r2SCAN+rVV10 with dielectric-dependent hybrid r2SCAN band edges predicts that I-42d CuGaSe2(110) on Fd-3m Si(110) (remark: this method missed its lab check) has a barrier height for electrons going from Si to CuGaSe2 of -0.10 eV.
HSE06 + spin-orbit coupling gives an In0.625Ga0.375As0.6875Sb0.3125/AlSb heterostructure on InAs(001) a barrier height for holes going from In0.625Ga0.375As0.6875Sb0.3125 to AlSb of 0.087 eV and a computed bandgap of AlSb of 1.419 eV.
r2SCAN with hybrid band edges predicts that amorphous Ta0.7La0.3O1.6N0.4 on GaN (remark: a learned potential made the glass) has a valence band offset (hole barrier) of 0.12 eV.
r2SCAN+rVV10 gives R-3m Sr3P2O8 (0001) with a P63mc GaN (10-10) overlayer a work of separation of 0.85 J/m^2, a minimum interfacial distance of 1.98 angstrom and a dipole potential step across the interface of 3.92 eV.